DFT results

According to hybrid DFT (HSE06), rhombohedral ZnMnS2 in R3m has a calculated band-gap energy of 3.12 eV.

At the DFT (r2SCAN) level, orthorhombic FePt3 in Pmmn shows a d_NN(Pt–Pt) of 2.72 Å and a shortest Fe–Pt distance of 2.74 Å.

According to r2SCAN+U, Ni2MnF6 in P-31m has a modulus of elasticity in shear of 39.0 GPa, a Young's modulus of elasticity of 104 GPa, a Poisson's coefficient ν of 0.33, a ρ of 4.53 g cm⁻³, a B of 100 GPa and an A^U of 0.56.

At the DFT (r2SCAN) level, monoclinic BiAm3O3 in C2/m shows a magnetic moment at the Bi site of -0.24 μB.